DFT results

Pb2NaCuS2F2 [P-4m2]
functional: SevenNet-0 (machine-learned potential)
formation enthalpy: -1.15 eV/atom